CuAu-ordered AlGaN2 (space group P-4m2), strained +2.25% in shear between [100] and [001] by HSEsol => calculated smallest valence-to-conduction band gap at the same k-point 4.090 eV